Computed values

In experiments on La3InS6 (La3InS6 type, P21212), the density is 5.1 g/cm³ (single crystal, X-ray density). r²SCAN+rVV10 predicts that La₃InS₆ (R3̄, rhombohedral) has a calculated density of 4.31 g/cm^3, an E_hull (compound itself excluded from the hull) of 99 meV per atom and a cohesion energy of 5.40 eV/atom.

r²SCAN predicts that Sr₂CaIrO₆ (Fm3̄m, cubic) has a calculated density of 6.02 g/cm^3, an E_hull (compound itself excluded from the hull) of 49 meV per atom and a cohesion energy of 5.30 eV/atom.

r²SCAN+U gives MgFeSn₂O₆ (P1, triclinic) a calculated density of 5.97 g/cm^3 and an E_hull (compound itself excluded from the hull) of 19 meV per atom.

r²SCAN predicts that Zr₃Ni₄Ge₄ (Immm, orthorhombic) has a calculated density of 8.06 g/cm^3, an E_hull (compound itself excluded from the hull) of -11 meV per atom, a cohesion energy of 5.41 eV/atom and an electronic density of states at the Fermi level N(E_F) of 0.28 per eV per atom.

r²SCAN+U predicts that Mg₃Fe₂O₇ (Cmc2₁, orthorhombic) has a calculated density of 4.21 g/cm^3 and an E_hull (compound itself excluded from the hull) of 103 meV per atom.

r²SCAN+rVV10 gives Pr₅CuBi₃ (P6₃/mcm, hexagonal) a calculated density of 8.71 g/cm^3, an E_hull (compound itself excluded from the hull) of 18 meV per atom and an electronic density of states at the Fermi level N(E_F) of 0.79 per eV per atom.

r²SCAN+rVV10 predicts that Si₂TeSe (Pm, monoclinic) has a calculated density of 4.45 g/cm^3, an E_hull (compound itself excluded from the hull) of 408 meV per atom, a cohesion energy of 3.53 eV/atom and an electronic density of states at the Fermi level N(E_F) of 0.05 per eV per atom.

r²SCAN predicts that Cs₂Te₂ (Pbam, orthorhombic) has a calculated density of 4.71 g/cm^3, an E_hull (compound itself excluded from the hull) of -32 meV per atom and a cohesion energy of 2.56 eV/atom.

When Si3N4 (P63/m) is measured, the density is 3190 kg/m³, or 3.19 g/cm³ (β, theoretical pore-free density). When Si3N4 (hexagonal) is measured, the cohesive energy is 5.93 eV per atom (atomization energy from thermochemical data at 298 K). r²SCAN+rVV10 predicts that beta-Si₃N₄ has a calculated density of 3.21 g/cm^3, an E_hull (compound itself excluded from the hull) of -519 meV per atom and a cohesion energy of 6.15 eV/atom.

Measurements on Gd2Cl3 (Cm) find a density of 5.21 g/cm³ (single crystal, X-ray density, X-ray diffraction). r²SCAN gives Gd2Cl3 (C2/m) a calculated density of 5.09 g/cm^3, an E_hull (compound itself excluded from the hull) of -1 meV per atom and a cohesion energy of 4.52 eV/atom.

r²SCAN+rVV10 predicts that BaBS₃ (Pnnm, orthorhombic) has a calculated density of 2.86 g/cm^3, an E_hull (compound itself excluded from the hull) of 105 meV per atom and a cohesion energy of 4.77 eV/atom.

r²SCAN gives Hf₃Co₈Ga (R3m, rhombohedral) a calculated density of 11.25 g/cm^3, an E_hull (compound itself excluded from the hull) of 58 meV per atom, a cohesion energy of 5.23 eV/atom and an electronic density of states at the Fermi level N(E_F) of 0.87 per eV per atom.